reaction Ru(CH3C(CH)CHC(CH2)CH3)* → Ru* + CH3C(CH)CHC(CH2)CH3* on Ru(10-15) precovered with 13.3 O per nm², supercell area of 1.35 nm² by rev-vdW-DF2 (remark: the layer rearranges into a higher form than its reference, and a lower one may exist; the search may have missed a lower arrangement of the layer) -> breaking Ru-C bond distance at the TS 2.35 Å, ν_imag of the transition state (magnitude, slab frozen) 52 1/cm, net adsorbate charge at the transition state from Bader analysis 0.58 e, zero-point energy contribution to the forward activation barrier -0.08 eV